Simulation summary

crystal	space group	case	functional	remark	result
InGaZnO4	P2/m, #10	B at an interstitial site (B_i), cation-ordered structure, lowest-energy configuration along the migration path	HSE06	a rival form or path lies close; not checked against measurements	lowest diagonal component of the elastic dipole tensor in its principal axes, for charge state +3 and a Fermi level at the valence band edge (positive if it swells the crystal) 5.2 eV; elastic dipole tensor, middle principal component, q = +3, EF at VBM, positive if the defect expands the lattice 12.9 eV; maximum eigenvalue of the elastic dipole tensor Pij for q = +3 and EF = E_VBM (positive = expansive) 33.4 eV
bare (0001) face of ruthenium	-	reaction Hf(NMe2)4 → Hf(NMe2)3* + NMe2* (Hf(NMe2)4 = tetrakis(dimethylamido)hafnium) at a full inhibitor layer of benzotriazole (bound by benzotriazole → C6H5N3*; 1.9 per nm²), 1.57 nm² supercell	r2SCAN+rVV10	not checked against measurements; an unconfirmed saddle	ΔETS (vs. separated reactants) -0.79 eV; activation energy Ea referenced to the adsorbed state 0.61 eV; transition-state energy difference between the inhibited and uninhibited surfaces (inhibited − uninhibited, each at its best site) 2.40 eV